Simulation summary

compound & system & theory & work function [eV] \\
\hline
LaGa2 & (10-11) film, about 9 Å thick & GGA-PBEsol & 3.52 \\